Computed values

Q: What does r²SCAN give for a neutral Cu interstitial in MgCr2Te4 (Fd-3m) (28-atom cell)?
A: The maximum change in position of a host atom is 0.101 angstrom.

Task: estimate the HSE06 result for an As(Sb) center (8-fold site) in NaInSb (P1, triclinic) (site fraction 1/12).
Answer: substitution energy E_sub -0.17 eV

Task: estimate the LDA result for a neutral Si(Sn) center (next to 4 Ge) in SnGe4Si (Pm, monoclinic) (24-atom simulation cell, with respect to the elemental phases) (remark: doubtful: it includes the strain energy of another functional's geometry).
Answer: defect formation energy 0.06 eV

Task: estimate the HISS result for V4Ni5 (I4/mmm, tetragonal).
Answer: density of states N(E) averaged over approximately E_F ± 0.4 eV 0.687 states/eV per atom